orthorhombic GeO8Ti3 (No. 21)
functional: HSE06, of the electrons alone, at long wavelengths
optical anisotropy Δn: 0.010
refractive index: 2.196

SrCaCuO3 (Imm2)
functional: HSE06, on the structure from r²SCAN+U, of the electrons alone, at long wavelengths
optical anisotropy Δn: 0.323
refractive index: 2.048

cubic LaNa3O3 (No. 221)
functional: r²SCANh, of the electrons alone, at long wavelengths
optical anisotropy Δn: 0.000
refractive index: 1.780

orthorhombic F5Tl3 (No. 62)
functional: r²SCAN0, of the electrons alone, at long wavelengths
optical anisotropy Δn: 0.015
refractive index: 1.723

Zr3GeO8 (I-42m)
functional: r²SCANh, of the electrons alone, at long wavelengths
optical anisotropy Δn: 0.078
refractive index: 2.133

tetragonal GeO5Sr3 (No. 130)
functional: r²SCAN0, of the electrons alone, at long wavelengths
optical anisotropy Δn: 0.018
refractive index: 1.750

langasite-type Ga5La3O14Zr
functional: r²SCAN, of the electrons alone, at long wavelengths
optical anisotropy Δn: 0.027
refractive index: 1.966

triclinic Al2O11Te4 (No. 1)
functional: HSE06, of the electrons alone, at long wavelengths
optical anisotropy Δn: 0.141
refractive index: 1.683